First-principles data

crystal, space group, system, method, remark, result
NiAl, Pm-3m, "unsupported (111) film with a thickness of 1.73 nm, made, 21 atomic layers thick, Al-terminated top and bottom, current in the [10-1] direction at 300 K, site-projected within atomic spheres", DFT-r2SCAN, -, relative contribution of atomic layer 1 from the top (aluminum) to the ballistic conductance 1.3 %; relative contribution of atomic layer 2 from the top (nickel) to the ballistic conductance 7.5 %; relative contribution of atomic layer 3 from the top (aluminum) to the ballistic conductance 1.0 %; relative contribution of atomic layer 4 from the top (nickel) to the ballistic conductance 9.3 %; relative contribution of atomic layer 5 from the top (aluminum) to the ballistic conductance 0.7 %; relative contribution of atomic layer 6 from the top (nickel) to the ballistic conductance 9.3 %
"H/Si(001)-(2×1), H-covered everywhere but the reaction site", -, "reaction Si2H5* → SiH* + SiH4(g) (elimination from an adsorbed fragment; the group's SiH3 leaves with one of its own H atoms) at the two atoms of one dimer (Si-Si2H5 and Si-H), cell cross-section 2.36 nm² parallel to the surface", transition-state theory on rev-vdW-DF2//r2SCAN+rVV10, not checked against measurements; the products lie above the transition state, log10[k(400 °C)/s⁻¹] 0.8; log10[k(600 °C)/s⁻¹] 3.7; log10[k(800 °C)/s⁻¹] 5.5; log10[k(1000 °C)/s⁻¹] 6.8
In-Zn-O in the amorphous phase (In:Zn at. ratio 1:3), -, "Zn atom (with a share of the trapped electrons; neighbours O at 1.93, 1.95 and 2.08 Å; nearest metal Zn at 2.44 Å; 1.69 Å from the defect) at an O vacancy holding one H (charge -1; as H on metal; the missing O was bonded to 4 Zn; nearest metals Zn at 1.3 Å, Zn at 1.7 Å, Zn at 1.7 Å, Zn at 2.8 Å and In at 3.3 Å)", HSE06 on r2SCAN geometries, "such values missed their lab check; a learned potential made the glass; it may ionize in a larger cell; metals trap two of the electrons, and in HSE06 such forms are almost never as stable as charge +1; includes a lasting rearrangement of the glass; the sign means little, as η is near 1", ⁶⁷Zn quadrupolar coupling constant C_Q 25.6 MHz; quadrupole asymmetry parameter η 0.92
gas-phase dissociative electron attachment e⁻ + InCpMe → InMe + Cp⁻, -, -, PBE0-D3(BJ)//ωB97X-D3(BJ), not checked against measurements, reaction threshold energy from thermochemistry at 0 K -0.53 eV
"m-ZrO2 (P21/c) with Si on 12.5% of cation sites, layered dopant ordering in contiguous cation planes normal to the polar-phase c axis", -, unstrained Zr28Si4O64 supercell, r2SCAN+rVV10, the monoclinic phase is strongly distorted, effective coordination number of silicon 4.9; mean bond length at Si sites 1.744 Å; effective coordination number of zirconium 6.3; mean bond length at Zr sites 2.122 Å; effective coordination number of oxygen 2.8; mean bond length at O sites 2.037 Å
β-Si3N4(0001) terminated with 6.0 NH2 and 6.0 NH groups per nm², -, "reaction N-SiH3* + NH2 → N-SiH2* + NH3 (hydrogen abstraction by a radical; following N-H* + SiH3(NiPr2) → N-SiH3* + HNiPr2; the grafted Si is bonded to one NH of the surface), calculated in a cell of 1.50 square nanometers", HSE06-D3(BJ)//r2SCAN+rVV10, -, "calculated E_LUMO − E_HOMO of the thin slab before the step (surface states counted) 4.34 eV; E_HOMO (slab, vs. vacuum, before reaction) -5.14 eV; slab LUMO energy relative to vacuum before the reaction step -0.81 eV; calculated thin-slab band gap including surface states at the transition state 2.20 eV; calculated final-state band gap Eg of the thin slab (with surface states, without any gas-phase product) 2.68 eV; position of the slab's highest filled level on the vacuum scale following the reaction and release of any volatile product -4.69 eV"
baddeleyite-type HfO2, -, "complex of a niobium-on-hafnium substitution and a carbon-on-oxygen substitution (Nb_{Hf}–C_{O}), charge state -1, 4-fold coordinated O site, C1 symmetry", DFT-r2SCAN, -, C-Nb bond distance at the defect site 1.917 Å; total magnetic moment (spin contribution) 0 μB
regular O atom near the interface of amorphous Al2O3 on β-Ga2O3(-201), -, "3.1 Å into the amorphous Al2O3 from interface 1, total charge +1, reaction: O-H → H on another O, sought towards the channel's middle", r2SCAN + harmonic transition-state theory, "one path at one site in one model; only H's modes are counted, with one too many at the saddle; no tunnelling; not checked against measurements", deuterium kinetic isotope effect (kH/kD) for the backward reaction at 125 °C 1.9; deuterium kinetic isotope effect (kH/kD) for the backward reaction at 400 °C 1.4
organosilicate glass (SiCOH) with CH3/Si = 1/3 (Si30C10O55H30 model), -, one H2O molecule, transition-state theory on r2SCAN on r2SCAN+rVV10 geometries, "not checked against measurements; the glass is a bond-switching model; uncertain by an order of magnitude or more; a real film may be far more permeable; in some cells one of the path's saddles is unconfirmed, so the barrier may be too low, or a lower path may be missing", "5-cell median of log₁₀ permeability at 200 °C in the dilute limit, with permeability in mol·m/(m²·s·Pa) -17.2; 5-cell median of log₁₀ permeability at 400 °C in the dilute limit, with permeability in mol·m/(m²·s·Pa) -16.4"
rutile TiO2, P42/mnm, "complex of an oxygen monovacancy and an aluminum-on-titanium substitution (V_{O}–Al_{Ti}), charge 0, spin 1/2, about C1 symmetry, nucleus: O with 3 Ti at 1.86 to 2.00 Å, 2.0 Å from the atom with the most spin", PBEsol on HSE06 geometries, -, "¹⁷O isotropic hyperfine coupling constant 5.12 MHz; axial component of the ¹⁷O hyperfine tensor, (A∥ − A_iso)/2 -2.83 MHz; ∫(ρ↑ − ρ↓) dV over the atom's Voronoi cell 0.016 electrons"
PbTe, Fm-3m, coherent twin boundary through the cations on (111), DFT-r2SCAN, -, normal displacement across the fault (positive for expansion) 0.205 Å
surface reaction NH3(ads) + I(ads) → NH2(ads) + HI(ads) on Si-terminated TiSi(210) (lattice parameters b < c < a), -, -, optB88-vdW//rev-vdW-DF2, not checked against measurements, ΔE_rxn (species adsorbed separately) 1.39 eV